First-principles data

Na2Ti12O25 (#1) by HSE06 => magnetic moment per atom 0.00 μB/atom
alpha-AgGaO2 (R-3m) by HSE06 => magnetic moment per atom 0.00 μB/atom
lithium nickel borate (LiNiBO3) (#174) by r2SCAN+U (remark: the magnetic order is undecided) => magnetic moment per atom 0.11 μB/atom
Sm-124 (Ba2SmCu4O8) by r2SCAN (remark: 4f moments left out) => magnetic moment per atom 0.00 μB/atom
Cr2SiB2 (Cmmm) by r2SCAN => magnetic moment per atom 0.00 μB/atom
ScZr2Bi (#82) by r2SCAN (remark: the magnetic order is undecided) => magnetic moment per atom 0.11 μB/atom
AgCd2AlS4 (#82) by r2SCAN => magnetic moment per atom 0.00 μB/atom
tin diselenide (SnSe2) (#122) by r2SCAN => magnetic moment per atom 0.00 μB/atom
Li3Bi5(PO4)6 (#1) by r2SCAN+rVV10 => magnetic moment per atom 0.00 μB/atom
CaGe (Cmcm) by r2SCAN => magnetic moment per atom 0.00 μB/atom
B2 PdBe (Pm-3m) by r2SCAN => magnetic moment per atom 0.00 μB/atom
titanium aluminum carbide 312 (Ti3AlC2) (#194) by r2SCAN+rVV10 => magnetic moment per atom 0.00 μB/atom
HoPt (Cmcm) by r2SCAN (remark: 4f moments left out) => magnetic moment per atom 0.00 μB/atom
Ba2MoO4 (Immm) by r2SCAN+U (remark: the magnetic order is undecided) => magnetic moment per atom 0.00 μB/atom
TiV3 (P4/nmm) by PBEsol => magnetic moment per atom 0.00 μB/atom
TbZrPt6 (#225) by r2SCAN (remark: 4f moments left out) => magnetic moment per atom 0.00 μB/atom
HfZn (#221) by r2SCAN => magnetic moment per atom 0.00 μB/atom
magnesium boron nitride (Mg3BN3) (#194) by r2SCANh => magnetic moment per atom 0.00 μB/atom
Ta7Mo (#123) by r2SCAN+rVV10 => magnetic moment per atom 0.00 μB/atom
AcPt3 (Pm-3m) by r2SCAN => magnetic moment per atom 0.00 μB/atom
Mg2HgSe3 (#44) by r2SCAN+rVV10 => magnetic moment per atom 0.00 μB/atom
brizziite (sodium antimonate) by optB86b-vdW => magnetic moment per atom 0.00 μB/atom
CaSnTeO6 (#149) by r2SCAN => magnetic moment per atom 0.00 μB/atom
NaNiIO6 (#149) by r2SCAN => magnetic moment per atom 0.00 μB/atom
Cs6GaSb3 (P21/m) by r2SCAN => magnetic moment per atom 0.00 μB/atom
Hf2NbIn (#225) by r2SCAN => magnetic moment per atom 0.00 μB/atom
NaSr2UF8 (#139) by r2SCAN+U (remark: the magnetic order is undecided) => magnetic moment per atom 0.25 μB/atom
Co7Pd (#187) by r2SCAN => magnetic moment per atom 1.64 μB/atom
Cu2HgO4 (#2) by r2SCAN => magnetic moment per atom 0.00 μB/atom
calcium orthogermanate (Ca2GeO4) (#63) by r2SCAN0 => magnetic moment per atom 0.00 μB/atom
MgNi4As2 (#136) by PBEsol => magnetic moment per atom 0.00 μB/atom
A15 trivanadium silicide by r2SCAN (remark: the magnetic order is undecided) => magnetic moment per atom 0.19 μB/atom